[HSE06] Br3 Cs1 Zn1 in C2/m, #12, (001) surface, 11.6 Å thick film: electron affinity = 1.96 eV
[vdW-DF2] InVO4-I, substitutional Hf impurity at the In site (Hf_In) (site 2 of 2), sublattice concentration 1/4: net spin moment of the cell = 1 μB, largest spin moment on one atom = 0.376 μB
[SevenNet-0 (machine-learned potential)] Al5 Co8 In1 Mn2 in P2/m, #10: formation energy = -0.38 eV/atom
[PBEsol] rhombohedral double perovskite Ba2BiTaO6, substitutional Ge impurity at the Ta site (GeTa), sublattice concentration 1/4: largest spin moment on one atom = 0.048 μB
[SCAN] O2 Te1 in P212121, #19, substitutional Mn impurity at the Te site (MnTe), sublattice concentration 1/8: net spin moment of the cell = 3 μB, largest spin moment on one atom = 2.562 μB
[r2SCAN] C5 Ta4 Ti1 in Immm, #71, (010) surface, 6.6 Å thick film: surface energy = 1.67 J/m2
[r2SCAN] Al4 Cu4 Ta3 W1 in Cm, #8, substitutional Zr impurity at the Ta site (ZrTa) (next to 5 Al, 7 Cu, 3 Ta and 1 W), 11.1% Zr-doped (remark: doubtful: the average over energy may be far from the value at the Fermi level itself, and can even change the other way): density of states within about 0.4 eV of the Fermi level = 0.425 states/eV per atom
[PBEsol] Al2 C1 in P-3m1, #164, (11-20) surface, 7.7 Å thick film: theoretical band gap = 0.00 eV
[LDA] Ta2Se3 in P21/m, (110) surface, 5.9 Å film: ionization energy = 4.65 eV
[vdW-DF2] Se3 Sn2 in R-3c, #167: density of states within about 0.2 eV of the Fermi level = 0.901 states/eV per atom
[SOGGA] Y4Hf4Zn7Cd in C2/m, far pair: density of states within about 0.4 eV of the Fermi level = 0.724 states/eV per atom
[HSE06] Ir7 Rh1 in Fm-3m, #225: density of states within about 0.4 eV of the Fermi level = 0.735 states/eV per atom
[PBEsol] Bi1 Cu3 Se4 in Pmn21, #31: elastic Debye temperature = 172.0 K
[SevenNet-l3i5 (machine-learned potential)] KNa3Ag2SbBi in Pm: formation energy = -0.34 eV/atom
[PBEsol] Pt4 Sc2 Si3 Zn1 in P-4m2, #115: density of states within about 0.4 eV of the Fermi level = 0.554 states/eV per atom
[HSE06] Ge1 Ta1 V1 in Pnma, #62, (010) surface, 3.4 Å thick film: density of states within about 0.2 eV of the Fermi level = 0.449 states/eV per atom